{"compound": "Sr₂CaB₆O₁₂", "space_group": "#148", "method": "MACE-MPA-0 (machine-learned potential)", "elastic constant C44 [GPa]": 12.40, "Poisson's ratio (Hill average)": 0.294, "longitudinal speed of sound in a polycrystal [km/s]": 5.491, "transverse speed of sound in a polycrystal [km/s]": 2.964, "elastic Debye temperature [K]": 428.4}
{"compound": "ScGeSbSe₄", "space_group": "#160", "system": "biaxially strained by +0.8% in the (0001) plane", "method": "r²SCAN+rVV10", "energy relative to the unstrained cell [meV/atom]": 0.982, "mean in-plane stress, positive in tension [GPa]": 0.795}
{"compound": "HfSi₄C₅", "space_group": "#160", "method": "LAK", "remark": "doubtful", "hole mass (harmonic mean over directions) [m_e]": 0.764}
{"compound": "Cs₄HClBr₂", "space_group": "#10", "method": "vdW-DF-C09", "elastic Debye temperature [K]": 125.7}
{"compound": "Co₅Cu", "space_group": "#10", "method": "DFT-PBEsol", "volume [Å³ per atom]": 11}
{"compound": "Zn₈Ge", "space_group": "#139", "method": "DFT-r2SCAN", "density of states within about 0.2 eV of the Fermi level [states/eV per atom]": 0.271}
{"compound": "N-niobium pentoxide", "system": "biaxially strained by -2.4% in the (001) plane", "method": "PET-OMat-S (machine-learned potential)", "energy relative to the unstrained cell [meV/atom]": 19.60, "mean in-plane stress, positive in tension [GPa]": -8.681}
{"compound": "cyclohexasulfur (sulfur)", "system": "biaxially strained by -0.75% in the (112̄0) plane", "expt.": "unstrained S (Fddd): refractive index = 2.038 (native sulphur)", "method": "HSE06+D3", "onset of strong absorption (10 per μm) [eV]": 4.335, "reflectance at 589 nm [%]": 13.99, "refractive index at 589 nm": 2.195, "extinction coefficient at 589 nm": 0.000, "refractive index at 193 nm": 2.040, "extinction coefficient at 193 nm": 0.920}